surface-fluorinated wurtzite ZnO(10-10), θ(F) = 11.9 nm⁻², reaction Zn(hfac)* + F* → Zn vacancy + ZnF(hfac)(g) at a top Zn atom (originally bonded to 4 F and 1 O), surface area of 1.34 nm² per cell by rev-vdW-DF2//r²SCAN+rVV10 (remark: not checked against measurements; the surface is metastable, as it has a lower form) -> desorption energy of the etching product 1.85 eV
amorphous HfF4, reaction HfH2* + 2 F* → Hf vacancy + HfH2F2(g) at a top Hf atom (originally bonded to 6 F), 1.39 nm² cell by RPBE//r²SCAN+rVV10 (remark: not checked against measurements; one site of one small amorphous model) -> desorption energy of the etching product 1.48 eV
α-AlF3(11-20), reaction AlH3* → Al vacancy + AlH3(g) at a top Al atom (originally bonded to 5 F), 1.39 nm² cell by rev-vdW-DF2//r²SCAN+rVV10 (remark: not checked against measurements; a state may be metastable) -> desorption energy of the etching product 2.70 eV
MgCl2(10-14), reaction Mg(NMe3)2* + 2 Cl* → Mg vacancy + MgCl2(NMe3)2(g) at a top Mg atom (originally bonded to 5 Cl), 1.56 nm² cell by ωB97M-V//r²SCAN+rVV10 (remark: not checked against measurements; a state may be metastable) -> desorption energy of the etching product 2.22 eV
delta-ZnCl2 (100), reaction Zn(CH3)* + Cl* → Zn vacancy + ZnCl(CH3)(g) at a top Zn atom (originally bonded to 4 Cl), surface area of 1.82 nm² per cell by HSE06-D3(BJ)//r²SCAN+rVV10 (remark: not checked against measurements; a state may be metastable) -> desorption energy of the etching product 1.77 eV
NiCl2 (10-14) surface, reaction Ni(hfac)2* → Ni vacancy + Ni(hfac)2(g) at a top Ni atom (originally bonded to 5 Cl), surface area of 1.44 nm² per cell by RPBE//r²SCAN+rVV10 (remark: not checked against measurements; a structure isn't fully relaxed; another spin state is close in energy; crowded by its periodic images) -> desorption energy of the etching product -1.45 eV
HfF4 (100) surface, reaction HfCl4* → Hf vacancy + HfCl4(g) at a top Hf atom (originally bonded to 6 F), surface area of 1.52 nm² per cell by r²SCAN+rVV10 (remark: not checked against measurements; a state may be metastable) -> desorption energy of the etching product 2.38 eV
(-111)-oriented β-ZrF4 surface, reaction Zr(HCOO)2* + 2 F* → Zr vacancy + ZrF2(HCOO)2(g) at a top Zr atom (originally bonded to 6 F), surface area of 1.80 nm² per cell by ωB97M-V//r²SCAN+rVV10 (remark: not checked against measurements) -> desorption energy of the etching product 3.00 eV
amorphous Al2O3 with 7.2 F per nm², reaction AlH2* + F* → Al vacancy + AlH2F(g) at a top Al atom (originally bonded to 2 O and 2 F), 1.11 nm² cell by ωB97M-V//r²SCAN+rVV10 (remark: not checked against measurements; a state may be metastable; one patch of a glass that a learned potential made; the surface is metastable, as it has a lower form) -> desorption energy of the etching product 2.59 eV
fluorinated monoclinic HfO2(-111), with 18.3 F per nm², reaction Hf(HCOO)* + 3 F* → Hf vacancy + HfF3(HCOO)(g) at a top Hf atom (originally bonded to already come out onto the surface, 6.3 Å from its site, and has 6 F), in a rebuilt form of the surface, 1.31 nm² cell by RPBE//r²SCAN+rVV10 (remark: not checked against measurements; the surface has many rebuilt forms, and lower ones may exist; the surface is metastable, as it has a lower form) -> desorption energy of the etching product 0.65 eV
YF3 (010) surface, reaction Y(acac)2* + F* → Y vacancy + YF(acac)2(g) at a top Y atom (originally bonded to 8 F), surface area of 1.66 nm² per cell by RPBE//r²SCAN+rVV10 (remark: not checked against measurements; a state may be metastable) -> desorption energy of the etching product 0.80 eV
fluorinated monoclinic ZrO2(-111), with 18.0 F per nm², reaction Zr(acac)* + 3 F* → Zr vacancy + ZrF3(acac)(g) at a top Zr atom (originally bonded to already come out onto the surface, 6.4 Å from its site, and has 6 F), in a rebuilt form of the surface, 1.33 nm² cell by rev-vdW-DF2//r²SCAN+rVV10 (remark: not checked against measurements; includes a rearrangement of the surface; the surface has many rebuilt forms, and lower ones may exist; the surface is metastable, as it has a lower form) -> desorption energy of the etching product 2.63 eV